| Formula | Space group | Method | Magnetic moment per atom [μB per atom] |
|---|---|---|---|
| trigonal Eu1 Ir2 P2 | P3_221, No. 154 | r²SCAN | 0.00 |
| orthorhombic Cl6 In1 Li3 | Fmmm, No. 69 | r2SCAN+rVV10 | 0.00 |
| monoclinic Au1 F6 Ni2 | C2/m, No. 12 | r2SCAN+U | 0.33 |
| Cs2Cu3Zn3Se6 | R32 | r2SCAN+rVV10 | 0.00 |